Calculated properties

* bare Mo(110) surface, full inhibitor layer of 1-hexyne (bound by BuCCH → C6H9* + ½ H2), grafting density 5.9 molecules/nm², 1.54 nm² simulation cell: r2SCAN+rVV10 mean C-Mo bond length to the surface 2.21 angstrom, Bader charge of the largest adsorbed moiety of a molecule, averaged over the molecules -1.22 e, Δμ_z of the cell relative to the uninhibited surface, with z along the outward normal and positive meaning positive end outward 1.05 e Å